DFT results

gaseous BiPh2, name: diphenylbismuth; binary-encounter-Bethe (BEB) theory on Hartree-Fock orbitals with an ωB97M-V threshold (remark: not checked against measurements); total electron-impact ionization cross section at 50 eV 28.3 Å²; total electron-impact ionization cross section at 70 eV 29.5 Å²; total electron-impact ionization cross section at 100 eV 28.4 Å²; total electron-impact ionization cross section at 200 eV 22.1 Å²; total electron-impact ionization cross section at 500 eV 12.8 Å²; total electron-impact ionization cross section at 1000 eV 7.71 Å²
uncovered (110) face of tungsten, surface W atom (bonded to 10 W, and to Xe of the adsorbate; level with the adsorbate-free surface's top heavy atom) beside reacted XeF2 (split into Xe (on W) and 2 × F (on W)), adsorption density 0.88 nm⁻²; r2SCAN ΔSCF on r2SCAN+rVV10 geometries (remark: its lab check passed, but had no case like this; other products may be lower); W 4f7/2 XPS peak position on a Fermi-referenced binding-energy scale calibrated with one measured line 31.12 eV; ΔEB(W 4f7/2) relative to the substrate line -0.28 eV; initial-state contribution to the substrate-referenced tungsten 4f7/2 binding-energy shift -0.09 eV; core-hole screening contribution to the W 4f7/2 BE shift relative to the substrate signal -0.19 eV
thermal ALD of molybdenum on Mo(110) with Mo(PF3)6 as the precursor, followed by O2 and then CH3OH, doses: 10 Pa for 2 s then 100 Pa for 10 s then 100 Pa for 10 s, with 5 s purges; a mean-field microkinetic model on r2SCAN+rVV10//rev-vdW-DF2 (worse than guessing on published processes) (remark: this model missed its lab check; saturation is unsure, as dense layers rebuild the surface; no growth of Mo; that may be false, as this functional puts deposition too far uphill); net Mo growth per cycle at 300 °C 0.00 atoms/nm²; net Mo growth per cycle at 400 °C 0.00 atoms/nm²
reaction Ir(EtCp)(chd)* → Ir(cyclo[C(CHCH3)CHCHCHCH])(chd)* + H* on Ir(111) precovered with 1.2 (EtCp) per nm², 1.61 nm² cell, chd: 1,3-cyclohexadiene; harmonic transition-state theory on RPBE//rev-vdW-DF2 (remark: may be too fast, as any rise to the separated fragments isn't counted; the reactant is unbound in this method, so this means little); lg(k_fwd/s⁻¹) at 200 °C 4.8; lg(k_fwd/s⁻¹) at 300 °C 6.3; lg(k_fwd/s⁻¹) at 400 °C 7.3
amorphous indium gallium zinc oxide with an atomic ratio of In:Ga:Zn = 10:1:1, O atom (neighbours In at 2.14 Å (which has 6 O), In at 2.17 Å (6 O), In at 2.20 Å (6 O)), quenched structure 1, no defects, broadening of 1 eV, energy axis shifted so the ZnO peak matches experiment; LAK with a full core hole on r2SCAN geometries (remark: such values missed their lab check; a learned potential made the glass); X-ray absorption onset E_onset at the O K edge (0.25 Mb criterion) 531.53 eV; E_centroid (O K-edge XAS, 528–548 eV) 537.87 eV; O K-edge NEXAFS peak position (1st of 3) 533.2 eV; position of the 2nd of 3 oxygen K-edge absorption peaks 537.4 eV; O K-edge absorption peak energy (3rd of 3 peaks) 546.0 eV
amorphous indium gallium zinc oxide with an atomic ratio of In:Ga:Zn = 1:1:2, O atom (bonded to 1 In, 1 Ga and 2 Zn; 3.06 Å from the defect) at an O vacancy (charge 0; the missing O was bonded to 2 In and 2 Zn; nearest metals Zn at 1.7 Å, In at 2.2 Å, In at 2.6 Å, Zn at 3.0 Å and Ga at 3.1 Å); r2SCAN (remark: not checked against measurements; a learned potential made the glass; with the core hole its sign may differ); initial-state ΔBE(O 1s) vs. the O mean in the defect-free film -0.33 eV; ΔEB(O 1s, initial state) with respect to the same site in the defect-free cell -0.15 eV
pristine TiN(100), reaction [C4H9S]* + TiCl4 → Cl* + [C4H9S]TiCl3 at a full inhibitor layer of butanethiol (bound by BuSH → C4H9S* + ½ H2; 5.6 per nm²), less one molecule per cell,, cell footprint 1.78 nm²; rev-vdW-DF2//r2SCAN+rVV10 (remark: not checked against measurements; from a constrained structure, not a true saddle; its electronic state is in doubt; the reference layer relaxed to a lower form); activation barrier relative to the adsorbed state 1.27 eV
dissociation of BHCl2 into BCl2 and H in the gas phase; PBE0-D3(BJ)//ωB97X-D3(BJ) (remark: not checked against measurements); D_0 4.27 eV
amorphous HfO2 sandwiched between TaN(001) electrodes with 4.8 additional O atoms/nm², added O atom (bonded to 1 Ta at 1.99 Å and 2 Hf at 2.03 to 2.17 Å; 2.2 Å into the amorphous HfO2 from the electrode's outer plane) at interstitial O (2.2 Å into the amorphous HfO2 from the electrode's outer plane) in a stack; r2SCAN (remark: one small model of the interface; the stack has a lower, rebuilt form); Bader charge on O in the ground state -1.25 e; electron gain on the core-hole atom in bands within about 1 eV of the Fermi level 0.00
SnO2 (tetragonal, P42/mnm) with 3.12% Nb occupancy of the Sn site (8.6×10²⁰ cm⁻³), periodically repeated neutral dopants, lattice constants fixed at the undoped r2SCAN values, no SOC; LAK on r2SCAN geometries (remark: not checked against measurements; dopant states pin the Fermi level, so the carrier count is an estimate); rms electron–defect scattering matrix element of the dopant multiplied by supercell volume Ω, for q = 0.66 Å⁻¹ at 1.28 eV from the conduction band edge 80 eV Å³
AlN(10-10) with NH2 on every surface Al and H on every surface N, one per atom, reaction N-AlMe(OiPr)* + H → N-AlMe* + iPrOH (ligand's removal by a hydrogen atom; following N-H* + AlMe2(OiPr) → N-AlMe(OiPr)* + CH4; the grafted Al is bonded to one N and one NH2 of the surface), cell cross-section 0.93 nm² parallel to the surface; RPBE//r2SCAN+rVV10 (remark: not checked against measurements); Ea from the adsorbed state 0.38 eV; apparent barrier referenced to separated reactants 0.35 eV; activation energy of the reverse reaction starting from the adsorbed products 0.10 eV; overall kinetic barrier for reaction and desorption (largest cumulative climb between any state and a later one) 0.38 eV
clean (0001) facet of Ru, reaction Ru(EtCp)2 → C14H17Ru* + H* (by C-H scission; Ru(EtCp)2 = bis(ethylcyclopentadienyl)ruthenium) at a full inhibitor layer of butanethiol (bound by BuSH → C4H9S* + ½ H2; 5.7 per nm²), less one molecule per cell,, cell footprint 1.57 nm²; r2SCAN+rVV10 (remark: not checked against measurements); ΔE, separated reactants → adsorbed products -0.14 eV